First-principles data

Crystal  Space group  Case  Functional  Result
ZrNb3N4  P-6m2  -  DFT-PBEsol  D(E) averaged from about 0.2 eV below to about 0.2 eV above EF 0.213 states/eV per atom; VRH shear modulus G 197.4 GPa; Hill-averaged Young's modulus 491.1 GPa; elastic modulus C11 589.9 GPa; elastic modulus C12 195.2 GPa; elastic modulus C13 164.9 GPa
Cu2 Ru1 Y8  -  (110) thin film, roughly 10 angstroms thick, using the ordered phase's crystallographic axes  DFT-PBEsol  D(E) averaged from about 0.2 eV below to about 0.2 eV above EF 1.215 states/eV per atom
Mg3 Pd2 Pt1 Y3  P-62m  (10-10) facet, 12.6 Å slab  MS-PBEl  D(E) averaged from about 0.2 eV below to about 0.2 eV above EF 0.808 states/eV per atom
Ba1 Ga2 Ni1  Cmcm  -  r2SCAN+rVV10  D(E) averaged from about 0.2 eV below to about 0.2 eV above EF 0.563 states/eV per atom